Calculated properties

La3SbO3 (space group C2/m) by r²SCAN + spin-orbit coupling => SOC-induced valence-band spin splitting 0.00 meV, valence-band linear Rashba/Dresselhaus spin-splitting coefficient 0.00 eV Å, spin-orbit-induced spin splitting in the conduction band 0.00 meV, conduction band spin splitting parameter αc 0.00 eV Å